First-principles data

| Formula | Space group | Case | Theory | Remark | Vacuum work function [eV] | experiment |
|---|---|---|---|---|---|---|
| hcp Al | P63/mmc | (11-20) surface, 9.9 Å film | DFT (PBE) | - | 4.06 | Al (fcc, Fm-3m): work function 4.08 eV |
| ZrGa2-type TiAl2(010) slab | - | 18.2 Å thick layer | DFT (r2SCAN) | - | 4.33 | - |
| HfTiNbN3 | Imm2 | (010) surface, 8.7 Å film | DFT (PBE) | - | 2.58 | - |
| HfTaN2(11-20) slab | P-6m2 | 7.5 Å thick layer | DFT (r2SCAN) | - | 4.25 | - |
| FeW3(110) slab | Fm-3m | 8.7 Å thick layer | DFT (PBE) | - | 4.80 | - |
| Ir5CoAl6(010) slab | Cmmm | 19.1 Å thick layer | DFT (PBE) | - | 4.97 | - |
| PtGe2 | Pnnm | (010) surface, 15.5 Å film | DFT (PBE) | - | 4.61 | - |
| MnTiS2Br2 | Pmm2 | nanosheet, 2 monolayers | rev-vdW-DF2 | doubtful | 5.96 | - |